{"formula": "Ru6 adsorbed on single-layer 1T-SnS2", "case": "energetically best arrangement flat on the substrate", "xc": "r2SCAN+rVV10", "remark": "its magnetic state differs between methods; the flat form isn't level", "shortest Ru-Ru internuclear distance in the cluster [Å]": 2.52, "minimum distance to surface S atoms [Å]": 2.20, "Σq_Bader over the cluster atoms [e]": 1.84, "total Hirshfeld spin moment of the cluster [μ_B]": 6.7, "adhesion energy of the cluster to the support, without cluster relaxation energy (positive = attractive) [eV]": 13.09}